1. amorphous In-Ga-Zn oxide (In:Ga:Zn = 2:2:1), Ga atom (bonded to 4 O at 1.84 to 1.93 Å), defect-free, quenched sample 6: LAK on r2SCAN geometries (remark: such values missed their lab check; a learned potential made the glass) NQCC C_Q for Ga-71 12.4 MHz
2. monoclinic ZrO2, Pt atom occupying a Zr lattice site: r2SCAN with HSE06 band edges ZPL (e⁻ capture at q = -1) 2.72 eV, Franck–Condon shift for electron capture at charge -1 2.49 eV, average phonon energy for electron capture in charge state -1 29 meV, classical barrier height E_b for radiationless electron capture at defect charge -1 0.01 eV
3. reaction Co(O)H(g) + e⁻ → CoO(g) + H⁻(g): r2SCAN-D4//ωB97X-D3(BJ) (remark: not checked against measurements; the double hybrid and the other functionals disagree) thermochemical threshold at 0 K 1.86 eV
4. the aqueous conversion of [Cu(C3H4N2)(OH)(H2O)3]⁺ (square pyramidal, doublet, ligand bound by 1 ring N, protonated at ring N) to [Cu(C3H4N2)(OH)(H2O)4]⁺ (octahedral, doublet, ligand bound by 1 ring N, protonated at ring N), balanced by liquid water; ligand, in any protonation state: pyrazole: r2SCAN-D4/SMD//B3LYP-D4 with no outer waters (remark: not checked against measurements) standard ΔG at 25 °C 7.6 kJ/mol